Simulation summary

formula; space group; method; remark; result
LaIr2GaP; P4/nmm; r²SCAN; -; "electron occupation of the 5d subshell per lanthanum atom 2.2; EF-referenced center of mass of the occupied La 5d partial DOS -3.23 eV; electron occupation of the 4f subshell per lanthanum atom 0.2; EF-referenced center of mass of the occupied La 4f partial DOS -2.16 eV; electron occupation of the 5d subshell per iridium atom 7.9; EF-referenced center of mass of the occupied Ir 5d partial DOS -3.27 eV"
C4N6Pb; Pnma; r²SCAN shifted to the HSE06 gap; -; "refractive index extrapolated to infinite wavelength 1.95; electronic contribution to the dielectric constant 3.81; refractive index at 589 nm 2.01; long-wavelength Δn 0.605; birefringence Δn at 589 nm 0.666; reciprocal dispersive power 22"
NiRu5Ta6; Immm; r²SCAN; -; "zz component of the Ni electric-field-gradient tensor in its principal axis system -0.50 ×10²¹ V/m²; EFG asymmetry (Ni) 0.40; Ni quadrupolar coupling constant CQ (absolute value) 1.96 MHz; highest-frequency Ni NQR line 1.00 MHz"
Br8Co2CsMn; R-3; r²SCAN+U+rVV10; -; V/N 29.6 Å^3/atom
WTeCl9; P-1; r²SCAN+U+rVV10; -; "elastic shear modulus 7.1 GPa; Young's modulus of elasticity 18.0 GPa; Poisson's ratio (μ) 0.28; calculated density 3.55 g/cc; bulk modulus under hydrostatic loading 13.6 GPa; A^U 0.74"
Ag2Gd; I4/mmm; r²SCAN; metallic, and in good metals electrons carry most of the heat; "B/G 2.77; speed of sound (longitudinal) 3.51 km/s; transverse wave speed cT 1.73 km/s; average sound speed v_avg 1.94 km/s; T_Debye 207 K; minimum lattice thermal conductivity κ_min 0.50 W/m-K"
C2Hf4Pd; Cmcm; r²SCAN; -; "Hf–C nearest-neighbor distance 2.27 Å; Hf–Pd nearest-neighbor distance 2.63 Å"
Fe4GaRh2Si; P-4m2; r²SCAN; -; DOS at EF 0.60 per eV per atom
MgNiRh14; P4/mmm; r²SCAN; -; site-averaged Ni spin moment (incl. induced contributions) 2.23 μB
MnNa3Pu3S8; R-3m; r²SCAN; -; "on-site magnetic moment m_Mn 3.94 μB; on-site magnetic moment m_Pu 4.52 μB"
CrPd6Sc; P4/mmm; r²SCAN; -; "elastic constant C11 200 GPa; elastic constant C12 145 GPa; elastic constant C13 139 GPa; elastic constant C33 203 GPa; elastic constant C44 87.5 GPa; elastic constant C66 93.8 GPa"
Ge6Mn6Tb; P6/mmm; r²SCAN; -; "electron occupation of the 4p subshell per germanium atom 2.9; EF-referenced center of mass of the occupied Ge 4p partial DOS -3.50 eV"
PaPt5; F-43m; r²SCAN; -; zz component of the Pa electric-field-gradient tensor in its principal axis system 0.00 ×10²¹ V/m²
spinel FeIn2S4; -; r²SCAN; -; "zz component of the S electric-field-gradient tensor in its principal axis system 2.08 ×10²¹ V/m²; EFG asymmetry (S) 0.12; S quadrupolar coupling constant CQ (absolute value) 3.50 MHz; highest-frequency S NQR line 1.75 MHz"
CaO6Pd3; Cmmm; HSE06; -; "calculated min. direct gap 1.23 eV; calculated E_gap with SO coupling 1.17 eV; calculated Eg^dir (with SOC) 1.22 eV"
In2La3Mg; P-3m1; r²SCAN; -; maximum ρλ over the transport axes 39.8 ×10⁻¹⁶ Ω m²